Computed values

DFT-PBEsol run on Sc₂Al, (101̄0)-cut slab, approximately 13 Å thick finished: work function = 3.72 eV
optB86b-vdW run on CsLuS2 (R-3m), (11-20) surface, 7.9 Å film finished: electron affinity χ = 2.07 eV
DFT-PBE run on corundum-type V₂O₃, (0001) surface plane, film 7.2 angstroms in thickness finished: work function = 3.27 eV [expt.: V2O3 (R-3c): work function = 4.9 eV (photoemission spectroscopy)]
DFT (LDA) run on Bi₂Sb₂SeSTe₄ (Cm) finished: theoretical minimum direct band gap = 0.242 eV
PBE+D3 run on α-Al2S3 (P61), As substituting for S (site 2 of 3), 1 in 18 (remark: doubtful: it includes the strain energy of another functional's geometry) finished: energy of substitution = 2.74 eV
DFT-PBE run on Bi₃V₃N₈ (Pm), Sn_V (site 3 of 3), 1 in every 6 substituted finished: energy of substitution = 3.98 eV
PBE+D3(BJ) run on CdZnO₂ (P3m1) (remark: doubtful: the gap is so narrow that the bands may be crossed or inverted) finished: theoretical band gap = 0.02 eV
DFT-r2SCAN run on SrCaOsH₆ (F4̄3m), Re_Os, 1 in every 4 substituted finished: energy of substitution = 2.21 eV